First-principles data

With r2SCAN meta-GGA, we obtain for TaMoCo₂ (No. 11) an average nearest-neighbor distance at the 7-coordinate Mo site of 2.580 Å.
Calculations on Mo2ZrTiSi4 (Pm) with r2SCAN meta-GGA yield an average nearest-neighbor distance at the 7-coordinate Mo site of 2.624 Å.